Calculated properties

| Formula | Symmetry | Theory | Remark | Result |
|---|---|---|---|---|
| TiPdZnAl | F-43m | DFT-PBEsol | without LO-TO splitting | maximum zone-center phonon frequency (no LO-TO splitting) 262 cm⁻¹ |
| Be2LiGaSe4 | I-42m, tetragonal | DFT-HSE06 | - | calculated direct band gap 3.679 eV |